Computed values

InB3P2Sb2 (Cmm2)
functional: GGA-PBEsol
remark: without LO-TO splitting
ω_max(Γ): 837 cm-1

Au8HfScZn2 (#2), at 3 GPa
functional: r²SCAN
density of electronic states g(E) within roughly 0.4 eV on either side of the Fermi level: 0.321 states/eV per atom

Ta3Mo5 (Im-3m)
functional: GGA-PBEsol
computed electronic band gap: 0.0 eV

AlHg2LiSe4 (#82), +3% biaxial strain in the (110) plane
functional: PET-MAD-S 1.6+D3(BJ) (machine-learned potential)
strain energy: 11.62 meV per atom
avg. in-plane stress (+ = tension): 2.347 GPa

MoSi2-type PdTi2, -2.25% uniaxial strain along [100]
functional: EAM (force field)
minimum optical phonon frequency ω_min at the Γ point (imaginary modes negative): 179.2 cm-1

C2GeZr (#156), on the lattice of ZrSiC2
functional: GGA-PBEsol
computed electronic band gap: 1.1 eV

CaCuLaPd (#38)
functional: WC
density of electronic states g(E) within roughly 0.2 eV on either side of the Fermi level: 0.700 states/eV per atom
Fermi-surface average of v_F: 3.785 10⁵ m/s

Li2MnSnSe4 (I-4), -3% biaxial strain in the (001) plane
functional: SCAN
highest spin magnetic moment among all atomic sites: 4.382 Bohr magnetons